Computed values

low-density a-InGaZnO4 (ρ = 5.24 g/cm³), O atom (bonded to 1 In, 1 Ga and 1 Zn; 3.00 Å from the defect) at an O vacancy (charge +2; the missing O was bonded to 2 Ga and 2 Zn; nearest metals Zn at 1.8 Å, Zn at 2.5 Å, Ga at 2.5 Å, Ga at 2.6 Å and Zn at 3.5 Å)
functional: DFT (r2SCAN)
remark: such values missed their lab check; a learned potential made the glass; includes a lasting rearrangement of the glass
quadrupole coupling C_Q of ¹⁷O: 3.18 MHz
field-gradient asymmetry η: 0.58